Computed values

- paramontroseite VO2 in Pnma, +1.8% shear strain between [001] and [100]: r2SCAN mean NN distance 1.845 Å, smallest first-neighbour distance of oxygen 1.833 Å, maximum distance from O to its first-shell neighbors 2.099 Å
- NaBiHf2O6 in Imm2, -1% uniaxial strain along [001]: PBEsol volume per atom 13.0 Å3/atom
- Ba3P2O2Se6 in P-3m1, under biaxial strain of -1.5% in the (0001) plane: r2SCAN lowest q = 0 optical phonon frequency ν_opt (minus sign if imaginary) -26.39 1/cm, mean clamped-ion dielectric constant 4.730, long-wavelength refractive index n∞ averaged over polarisation directions 2.175
- AgBiO2 in P21/m: r2SCAN calculated Eg 1.59 eV
- LaPd4Zn in Cmmm, under biaxial strain of -4.5% in the (100) plane: AM05 calculated Eg 0.00 eV
- ScRhGaAl4 in P4/mmm: PBEsol electrical resistivity at 300 K 13.2 uOhm cm
- La3As2Bi in P-3m1: vdW-DF3-opt2 formation enthalpy -1.40 eV atom⁻¹
- LaCuAs2 in R-3m: optB88-vdW calculated Eg 0.00 eV
- Sc3AuGa2 in P4/mmm: PET-OMat-S (machine-learned potential) bulk modulus 83 GPa
- Ba3Ti2O7 in I4/mmm: PBEsol (remark: doubtful) hole effective mass (harmonic mean over directions) 1.226 m₀
- CdB2TiO6 in R-3: r2SCAN volume per atom 10.1 Å3/atom
- Cs2GeCl5Br in I4mm, uniaxially strained by +1.6% along [110]: PBEsol volume per atom 30.5 Å3/atom
- WSi in P213, lattice fixed to that of CrSi: PBEsol density of electronic states g(E) within roughly 0.2 eV on either side of the Fermi level 0.475 states/eV per atom
- Pd2Ni3Sn2 in R-3m: HISS+SOC calculated Eg 0.00 eV
- Ta2Co3Al in Cmmm: OFR2 (remark: doubtful: it includes the strain energy of another functional's geometry) formation enthalpy -0.26 eV atom⁻¹
- ThCdNAs in R-3m, uniaxially strained by +0.75% along [11-20]: PBEsol lowest q = 0 optical phonon frequency ν_opt (minus sign if imaginary) 61.38 1/cm